Simulation summary

niobium carbide Nb2C (space group P-3m1, no. 164)
functional: r2SCAN+rVV10
atomic volume: 14 Å3/atom

La-Th compound La4Th (space group I4/m, no. 87)
functional: DFT-r2SCAN
atomic volume: 36 Å3/atom

kyanite-type Al2GeO5 (space group P-1, no. 2)
functional: DFT-r2SCAN
net magnetic moment μ: 0.0 μB/atom

sodium beryllium fluoride NaBe2F5 (space group P321, no. 150)
functional: r2SCAN+rVV10
remark: without LO-TO splitting
maximum zone-center phonon frequency (no LO-TO splitting): 991 cm^-1

cesium lithium hafnium telluride CsLiHfTe3 (space group Cmcm, no. 63)
functional: DFT-r2SCAN
ε_inf: 8.25
lowest optic-mode frequency ω_opt,min: 25 cm^-1
highest Γ-point phonon frequency including LO–TO splitting: 389 cm^-1
greatest of the three principal refractive indices: 3.26
maximum principal-axis Born charge Z* for Hf: 8.44 e

RbLiCd2Bi2 (space group P-3m1)
functional: DFT-r2SCAN
calculated energy gap: 0.0 eV

Ba-Au compound Ba2Au17 (space group R-3m, no. 166)
functional: a learned potential, Reuss's bound at 300 K, on a structure that the potential relaxed and DFT didn't
MLFF Reuss bound on the bulk modulus at T = 300 K: 118.3 GPa

yttrium beryllium silicide Y3Be2Si4 (space group P-62m, no. 189)
functional: r2SCAN, for the best-conducting or the mean polarisation
remark: above a zero of ε1 at 0.88 eV that is too damped to count
lowest plasmon energy ħω_p (highest-conductivity or averaged polarization): 15.99 eV

beryllium boride BeB2 (space group P63mc, no. 186)
functional: DFT-r2SCAN
E_form: 0.0 eV atom⁻¹
experiment: BeB2 (phase not stated): formation enthalpy -15.5 kcal/mol, or -0.224 eV/atom (298 K)

GeO2 (space group P42/nmc, no. 137)
functional: r2SCAN+rVV10
ρ: 5.43 g/cc
formation energy with respect to competing phases: 211 meV per atom
energy of cohesion: 4.95 eV atom⁻¹
experiment: GeO2 (phase not stated): cohesive energy 5.01 eV per atom (heats of formation); GeO2 (tetragonal, P42/mnm): density 6.28 g/cm³ (single crystal)

TlSeCl (space group P1, no. 1)
functional: r2SCAN+rVV10
shear modulus of elasticity: 8.4 GPa
Young's modulus E: 22.3 GPa

lanthanum iridium beryllium hydride LaIrBeH2 (space group P63/mmc, no. 194), element: H
functional: PET-MAD, harmonic (on a structure that the potential relaxed and DFT didn't)
minimum optical mode frequency at Γ from a machine-learning force field (MLFF, imaginary modes negative): 72 cm^-1
ML-potential frequency of the top Gamma-point phonon excluding the LO shift: 1900 cm^-1
phonon ω_min over cell-doubling q (ML potential, < 0 if imaginary): 37 cm^-1
frequency of the most unstable phonon mode with a machine-learned interatomic potential (negative, or 0 if all modes are stable): 0 cm^-1
maximum phonon frequency (machine-learning potential): 1901 cm^-1
average phonon frequency from a machine-learning interatomic potential: 584 cm^-1

Ta2VSi (space group I-42m)
functional: DFT-r2SCAN
ρ: 11.64 g/cc
energy of cohesion: 6.70 eV atom⁻¹
density of states at the Fermi level: 0.30 per eV per atom

potassium chromium hafnium sulfide KCrHfS4 (space group P2/m, no. 10)
functional: DFT-r2SCAN
effective mass of electrons: 0.81 m_0

molybdenum palladium copper hydride MoPd3Cu2H (space group P4/mmm, no. 123)
functional: DFT-r2SCAN
formation energy with respect to competing phases: 41 meV per atom
density of states at the Fermi level: 0.45 per eV per atom

Sr-Hg compound SrHg2 (space group Imma, no. 74)
functional: anisotropic Eliashberg theory in PBEsol
anisotropic Eliashberg T_c: 0.8 K